Compound  Space group  Case  Method  Remark  Result
reaction Ru(Me-amd)2(CO)2* → Ru(CH3NC(CH3)NCH2)(Me-amd)(CO)2* + H* on Ru(10-15) precovered with 5.9 O per nm²  -  1.69 nm² cell, Me-amd: N,N'-dimethylacetamidinate  r2SCAN+rVV10//rev-vdW-DF2  the same calculation in rev-vdW-DF2 missed its lab check on clean surfaces' barriers; the layer rearranges into a higher form than its reference, and a lower one may exist; the search may have missed a lower arrangement of the layer; it binds differently on the clean surface  energy of the transition state less that on the clean surface, both relative to the gas 2.21 eV
amorphous indium-gallium oxide (1:2 In:Ga)  -  Ga atom (neighbours O at 1.84, 1.90 and 1.94 Å; H at 1.53 Å; nearest metal Ga at 3.02 Å; 1.53 Å from the defect) at an O vacancy holding one H (charge -1; as H on metal; the missing O was bonded to 3 Ga; nearest metals Ga at 1.6 Å, In at 2.2 Å, Ga at 2.3 Å, Ga at 2.9 Å and Ga at 3.4 Å)  DFT (r2SCAN)  not checked against measurements; a learned potential made the glass; metals trap two of the electrons, and in HSE06 such forms are almost never as stable as charge +1; without the cell's charged background, about 0.2 eV higher per unit of positive charge; with the core hole its sign may differ  initial-state Ga 1s binding-energy shift (relative to its element's mean in the defect-free film) -0.13 eV; initial-state Ga 1s binding-energy shift (relative to the same atom without the defect) -0.51 eV
bare, unpassivated (0001) surface of the α polymorph of Al2O3  -  surface Al atom (bonded to 3 O, and to F of the adsorbate; 0.3 Å above the adsorbate-free surface's top heavy atom; one of 3 alike) beside intact adsorbed TiF4, at a coverage of 0.73/nm²  PBEsol ΔSCF on r2SCAN+rVV10 geometries  its lab check passed, but had no case like this; partly dissociated, with a bond stretched by over 18%  core-level Al 2p3/2 binding-energy shift (relative to the substrate's own line) 0.52 eV
post-reaction complex for the gas-phase ligand metathesis VOCl3 + AlH(CH3)2 → VH(O)Cl2 + Al(CH3)2Cl  -  in the singlet electronic state  PW6B95-D3(BJ)//ωB97X-D3(BJ)  not checked against measurements  enthalpy at 298 K relative to the separated reactants -132.7 kJ/mol
gaseous TiS  -  name: titanium monosulfide  binary-encounter-Bethe (BEB) theory on G0W0 levels//ωB97X-D3(BJ)  not checked against measurements  electron-impact ionization rate coefficient (Maxwellian electrons, kT = 2 eV) 1.2e-15 m³/s; electron-impact ionization rate coefficient (Maxwellian electrons, kT = 3 eV) 6.5e-15 m³/s; electron-impact ionization rate coefficient (Maxwellian electrons, kT = 5 eV) 2.8e-14 m³/s; electron-impact ionization rate coefficient (Maxwellian electrons, kT = 10 eV) 1e-13 m³/s
a-SiO2 terminated by OH at an areal density of 4.1 nm⁻²  -  band of the Si-O stretch of OH bonded to Si (the 2nd highest in wavenumber of 3 such; 2 modes per cell) at the reacting site before the step O-H* + O-SiMe2(NMe2)* → (O)2SiMe2* + HNMe2 (earlier: SiMe2(NMe2)2 binds at O-H and loses NMe2 as HNMe2), 1.5 nm² supercell  r2SCAN+rVV10  one small patch, and a learned potential made the glass  mean length of the stretching bonds 1.600 Å; Cartesian force constant between the bond's two atoms (along the bond) 30.7 eV/Å²; share of the named motion in the band 64 %
In-Ga-Zn oxide (amorphous, 1:2:1 metal atomic ratio)  -  O atom (bonded to 1 Ga and 2 Zn; 2.53 Å from the defect) at interstitial H (charge -1; as H on metal; nearest metals Ga at 1.6 Å, Ga at 1.8 Å, Ga at 2.8 Å, In at 3.0 Å and Ga at 3.2 Å)  DFT (r2SCAN)  not checked against measurements; a learned potential made the glass; usually not the lowest form at this charge; without the cell's charged background, about 0.2 eV higher per unit of positive charge; with the core hole its sign may differ  initial-state O 1s binding-energy shift (relative to its element's mean in the defect-free film) -0.44 eV; initial-state O 1s binding-energy shift (relative to the same atom without the defect) -0.20 eV
amorphous indium-zinc oxide (1:1 In:Zn)  -  O atom (neighbours Zn at 2.01 Å (which has 4 O), Zn at 2.04 Å (4 O), In at 2.13 Å (5 O), In at 2.15 Å (5 O); 3.94 Å from the defect) at an O vacancy holding one H (charge +1; as H on metal; the missing O was bonded to 3 In; nearest metals In at 1.9 Å, In at 2.3 Å, In at 2.6 Å, Zn at 3.3 Å and Zn at 3.3 Å)  DFT (r2SCAN)  such values missed their lab check; a learned potential made the glass; includes a lasting rearrangement of the glass  quadrupole coupling C_Q of ¹⁷O 3.10 MHz; field-gradient asymmetry η 0.53
missing nitrogen atom near the interface of Al0.5Ga0.5N coherently grown on GaN(0001)  -  6.2 Å into GaN from interface 2, N-polarity (000-1) face of GaN touching Al0.5Ga0.5N, 4 bonds to Ga  hybrid DFT (HSE06)  one site in one model; this method missed its lab check  vertical level above valence band of GaN (charge 0 to -1) 3.85 eV; relaxation energy after the vertical transition (charge 0 to -1) 0.67 eV; vertical level above valence band of GaN (charge -1 to 0) 2.42 eV; relaxation energy after the vertical transition (charge -1 to 0) 0.76 eV
gaseous SnH(OMe)  -  name: hydrido(methoxo)tin  binary-encounter-Bethe (BEB) theory on G0W0 levels//ωB97X-D3(BJ)  not checked against measurements  total electron-impact ionization cross section at 70 eV 9.77 Å²; total electron-impact ionization cross section at 100 eV 9.30 Å²; total electron-impact ionization cross section at 200 eV 7.18 Å²; total electron-impact ionization cross section at 500 eV 4.14 Å²; total electron-impact ionization cross section at 1000 eV 2.49 Å²
gas-phase dissociative ionization e⁻ + Mn(EtCp)(OH) → Mn(EtCp) + OH⁺ + 2 e⁻  -  -  r2SCAN-D4//ωB97X-D3(BJ)  not checked against measurements  thermochemical threshold energy at 0 K 17.04 eV
In-Ga-Zn oxide (amorphous, 4:2:3 metal atomic ratio)  -  O atom (neighbours Zn at 1.96 Å (which has 3 O), Zn at 2.00 Å (4 O), In at 2.16 Å (5 O), In at 2.20 Å (4 O); 2.58 Å from the defect) at an O vacancy (charge 0; the missing O was bonded to 2 In and 1 Zn; nearest metals In at 1.8 Å, Zn at 2.0 Å, In at 2.1 Å, In at 3.5 Å and Ga at 3.5 Å)  r2SCAN ΔSCF  not checked against measurements; a learned potential made the glass  core-level O 1s binding-energy shift (relative to its element's mean in the defect-free film) 0.26 eV
Al(C2H5)2F surface species on a NiAl(100) slab with aluminum termination  -  -  optB88-vdW//rev-vdW-DF2  the same calculation in rev-vdW-DF2 missed its lab check; some starts fell apart, so it may be short-lived  adsorption energy (negative if bound) -2.16 eV; formation energy (against Al(s), CH4(g), HF(g) and H2(g)) -0.90 eV
first transition state in the aqueous cleavage of the Ge-O bond of Ge(OH)3-OSiH3 (a cluster model of SiGe's oxide) by water  -  2 further explicit waters, in pure water, associative path; at this point: Ge-O forms  ωB97M-V/SMD//B3LYP-D4  -  Ge-O Wiberg bond order (bond to the leaving group) 0.72; intrinsic atomic orbital charge on the central Ge 1.77 e; intrinsic atomic orbital charge on the leaving O -0.98 e; Ge-O Wiberg bond order (forming bond) 0.10
O vacancy with 2 N in place of 2 O beside it near the interface of amorphous HfO2 on monolayer WS2  -  d_int = 1.1 Å (in a-HfO2, from interface #1)  r2SCAN+rVV10  one site in one model; a metastable level in HSE06; involves a charge at which two N have bonded as N2 or its anion; includes a wider rearrangement of the stack; the same calculation in HSE06 missed its lab check  transition level above valence band of monolayer WS2 (+2/+1) 1.18 eV
TS1 for Si–O bond cleavage in Si(OH)2F-OSi(OH)3 (SiO2 cluster model) by aqueous HF2⁻  -  2 further explicit waters, etchant at 1 mol/L, associative path; at this point: Si-F forms  B3LYP-D4/C-PCM  -  Si-O distance (bond to the leaving group) 1.626 Å; magnitude of the imaginary frequency 178 cm-1; Si-F distance (forming bond) 2.264 Å; angle between the forming bond and the bond to the leaving group 84 degrees
perovskite-type BaTiO3 in which bismuth replaces 1 of the barium atoms and scandium replaces 1 of the titanium atoms in 8 formula units  -  SQS, no configurational averaging, zero stress, space group: R3m  r2SCAN+rVV10  not checked against measurements  mean bond length of Sc 2.085 Å; shortest bond of Sc 2.034 Å; effective coordination number of Sc 5.8; largest displacement of Sc from its ideal site 0.17 Å; largest displacement of O from its ideal site 0.16 Å
amorphous gallium-zinc oxide (1:2 Ga:Zn)  -  Zn atom (bonded to 3 O and 1 H; to 4 O without the defect; 1.94 Å from the defect) at an O vacancy holding one H (charge +1; as H on metal; the missing O was bonded to 1 Ga and 3 Zn; nearest metals Ga at 1.8 Å, Zn at 2.0 Å, Zn at 2.3 Å, Zn at 3.1 Å and Ga at 3.4 Å)  HSE06 on r2SCAN geometries  such values missed their lab check; a learned potential made the glass; includes a lasting rearrangement of the glass  quadrupole coupling C_Q of ⁶⁷Zn 38.4 MHz
amorphous Ga-Zn oxide (Ga:Zn = 5:1)  -  O atom (bonded to 3 Ga; 2.61 Å from the defect) at interstitial H (charge -1; as H on metal; nearest metals Ga at 1.6 Å, Ga at 1.7 Å, Ga at 2.8 Å, Ga at 3.0 Å and Ga at 3.1 Å)  DFT (r2SCAN)  not checked against measurements; a learned potential made the glass; usually not the lowest form at this charge; without the cell's charged background, about 0.2 eV higher per unit of positive charge; with the core hole its sign may differ  initial-state O 1s binding-energy shift (relative to its element's mean in the defect-free film) -0.06 eV; initial-state O 1s binding-energy shift (relative to the same atom without the defect) -0.25 eV
gaseous AlCl2(NH3)  -  name: amminedichloroaluminium  binary-encounter-Bethe (BEB) theory on G0W0 levels//ωB97X-D3(BJ)  not checked against measurements  electron-impact ionization rate coefficient (Maxwellian electrons, kT = 2 eV) 7e-16 m³/s; electron-impact ionization rate coefficient (Maxwellian electrons, kT = 3 eV) 4.5e-15 m³/s; electron-impact ionization rate coefficient (Maxwellian electrons, kT = 5 eV) 2.4e-14 m³/s; electron-impact ionization rate coefficient (Maxwellian electrons, kT = 10 eV) 1.1e-13 m³/s
antipolar orthorhombic (Pbca) ZrO2 with La on 6.25% of the cation sites and Ta on 6.25% of the cation sites  -  clamped to the polar phase's (001) plane at +2% biaxial strain, in its own lowest orientation, one quasi-random Zr28La2Ta2O64 cell  HSE06 on r2SCAN+rVV10 geometries  not checked against measurements  energy relative to the polar Pca21 film -2.3 meV per formula unit
TiSi2  Fddd  added S atom, having taken the site of one Si, which it pushed off, with a the shortest axis and c the longest  DFT (r2SCAN)  -  relaxation volume (192-site supercell) 17.6 Å³; distance from the defect atom to the nearest Ti atom 2.47 Å; Bader charge of the S defect atom -1.16 e
N1 Nb2  P-31m  Cr-on-Nb substitution  optB86b-vdW on r2SCAN geometries  -  magnetic moment of Cr 1.52 μB
reaction Ir(MeCp)(cod)* → Ir(cyclo[CH2CH2CHCHCH2CHCHCH])(MeCp)* + H* on Ir(100)  -  cod: 1,5-cyclooctadiene  harmonic transition-state theory on r2SCAN+rVV10//rev-vdW-DF2  the same calculation in rev-vdW-DF2 missed its lab check on barriers  log10 of the forward rate constant in s⁻¹ (200 °C) 8.0; log10 of the forward rate constant in s⁻¹ (300 °C) 8.9; log10 of the forward rate constant in s⁻¹ (400 °C) 9.5; log10 of the reaction probability per collision from the gas (300 °C) 0.0
oxygen interstitial defect in amorphous In-Ga-Zn oxide of metal composition In:Ga:Zn = 2:1:2  -  at a site where it rests at charge 0 as a peroxide ion, with O bonded to Ga at 1.97 Å, In at 2.24 Å, and O bonded to Zn at 1.98 Å, Zn at 2.00 Å, Zn at 2.43 Å  HSE06 (relaxed in HSE06)  a learned potential made the glass; not checked against measurements, and a related check on crystals missed; one site in one model; a lower form exists; includes a lasting rearrangement of the glass  effective correlation energy U -0.88 eV
2H-MoTe2 (P63/mmc) with Ta on 2% of the Mo sites (2.6×10²⁰ cm⁻³)  -  bulk layered crystal, periodic array of neutral dopants, at the undoped r2SCAN+rVV10 lattice, no spin-orbit coupling  TASK on r2SCAN+rVV10 geometries  the same calculation in HSE06 missed its lab check  rise of the absorption edge (undoped host with as many holes in rigid bands) 0.056 eV; optical effective mass (undoped host with as many holes in rigid bands) 1.09 m_e; unscreened plasma energy (undoped host with as many holes in rigid bands) 0.572 eV
AlH(CH3)2Cl* → Al(CH3)2Cl* + H*, Al/Cu-terminated η2-CuAl(001), axes b < c < a  -  -  r2SCAN+rVV10//rev-vdW-DF2  this method puts whole depositions too far uphill  reaction energy (each species adsorbed separately) -0.04 eV
Te1 Zn1  -  B-on-Zn substitution, +1 charge state, 1 × 10²⁰ defects per cm³, at 300 K within the relaxation time approximation, excluding scattering by free carriers  PBEsol (partly with r2SCAN force constants) + T-matrix and Boltzmann transport  the same calculation in r2SCAN missed its lab check on dopants that give free carriers; the defect's scattering is probably a little low  phonon frequency (below which 50% of the heat is carried) 0.88 THz; phonon mean free path (below which 50% of the heat is carried) 530 nm
C on Si's site near the interface of pseudomorphic Si0.75Ge0.25 on Si(001)  -  2.0 Å into the Si from interface 1, at a site bonded to 4 Si, Fermi level at the VBM of Si0.75Ge0.25, against graphite and Si  hybrid DFT (HSE06)  one site in one model; not checked against measurements  formation energy (charge 0) 1.55 eV
HfO2/SiO2 gate stack on Si(001)  -  Si atom (bonded to 4 O at 1.60 to 1.63 Å; bonded to the added O; 1.7 Å into the amorphous SiO2 from the SiO2/HfO2 interface nearest the channel's upper face) at interstitial O (charge -2; 3.1 Å into the amorphous SiO2 from the SiO2/HfO2 interface nearest the channel's upper face) in a stack  r2SCAN ΔSCF on HSE06 geometries  atoms' shifts narrowly missed their lab check; one small model of the interface; includes a wider rearrangement of the stack; atoms move off their sites; the frozen core made Si's shifts 12% too large in test molecules  core-level Si 2p binding-energy shift (relative to the same atom without the defect) -0.59 eV
MoCl4 adsorbed on Mo(321) precovered with 7.2 Cl per nm²  -  1.11 nm² cell  optB88-vdW//rev-vdW-DF2  the same calculation in rev-vdW-DF2 missed its lab check on clean surfaces; the layer rearranges into a higher form than its reference, and a lower one may exist; an adsorbed state may be short-lived; it may split as it lands  adsorption energy (negative if bound) -2.90 eV; change in adsorption energy from the clean surface (positive if weaker) 3.00 eV
Ge(111)-H surface with 9.6 nm⁻² of additional adsorbed H on top of one H per top Ge atom  -  reaction H(g) → H(surface), surface unit cell of 1.25 nm²  HSE06//r2SCAN+rVV10  r2SCAN+rVV10 missed its lab check on metals; a rebuilt layer, which a real surface needn't reach  mean reaction energy (from zero up to this coverage) -2.07 eV